{"formula": "orthorhombic GaInAsSb", "sg": "Pmm2", "case": "+2% uniaxial strain along [010]", "xc": "DFT (PBE)", "volume [Å³ per atom]": 30.2}